DFT results

compound & symmetry & case & functional & remark & density of states within about 0.4 eV of the Fermi energy [states/eV per atom] \\
\hline
La2Cu3CdSn4 & P-4m2 & - & PBEsol & doubtful & 0.306 \\
Pt4SSe5Te2 & P1 & neutral Pt-on-Se antisite (site 3 of 5), 24-atom cell & rVV10 & - & 0.291 \\